Computed values

We ran DFT (PBEsol) on HfTi₂Ga₂ (P4/mbm) and found that its heat of formation is -0.47 eV per atom.
We ran DFT (r2SCAN) on the (112̄0) face of AuAg₂In (P3̄m1) (9.1 Å thick film) and found that its DOS within ~0.2 eV of EF is 0.314 states/eV per atom.